Computed values

- reaction H2* → 2 H* on Ni/Si-terminated NiSi(111) precovered with 6.9 Cl per nm², A = 1.16 nm²: rev-vdW-DF2 (remark: this method missed its lab check on clean surfaces' barriers; the layer rearranges into a higher form than its reference, and a lower one may exist; DFT didn't follow the whole path) reverse activation barrier from the separately adsorbed products 0.45 eV
- H2* dissociation to 2 H* on Ru(10-15) + 1.8 dmpd/nm², 1.69 nm² cell, dmpd: 2,4-dimethylpentadienyl: rev-vdW-DF2 (remark: this method missed its lab check on clean surfaces' barriers) reverse activation barrier from the separately adsorbed products 0.76 eV
- ALD surface step Si2H6* + F* → SiH3SiH2* + HF* on Mo(321) with 10.8 nm⁻² of preadsorbed F, A = 1.11 nm²: r2SCAN+rVV10//rev-vdW-DF2 (remark: the same calculation in rev-vdW-DF2 missed its lab check on clean surfaces' barriers; an adsorbed state may be short-lived; the barrier may be far too high, as the path may not begin at the reactant's lowest pose) reverse activation barrier from the separately adsorbed products 1.62 eV
- N2(ads) → 2 N(ads) on Rh(211) covered with 9.4 NH nm⁻², A = 1.07 nm²: optB88-vdW//rev-vdW-DF2 (remark: the same calculation in rev-vdW-DF2 missed its lab check on clean surfaces' barriers; the layer rearranges into a higher form than its reference, and a lower one may exist; the barrier may be too high, as the path starts above the reactants' lowest state) reverse activation barrier from the separately adsorbed products 0.76 eV